Calculated properties

scheelite-type ScVO4 [I41/a], (001) surface, 5.3 Å film | r²SCAN | γ_surf: 0.7 J/m²
In3TiMg2S8 [R-3m, No. 166], Ca replacing Mg, 1 in every 4 substituted | WC (remark: doubtful: it includes the strain energy of another functional's geometry) | substitutional energy: -1.0 eV